* O_i point defect near the interface of a-ZrO2 on a-Al2O3, 5.1 Å into the amorphous Al2O3 from interface 2, bonded to 2 O at charge +2, bonded to 3 Al at charge -2: HSE06 (remark: one site in one model; a metastable level; the defect moves or rebonds away from this site; not converged with the cell's size; this method missed its lab check) transition level above valence band of amorphous ZrO2 (-1/-2) 1.64 eV, transition level below conduction band of amorphous ZrO2 (-1/-2) 3.42 eV, transition level above valence band of amorphous Al2O3 (-1/-2) 1.34 eV, transition level below conduction band of amorphous Al2O3 (-1/-2) 4.10 eV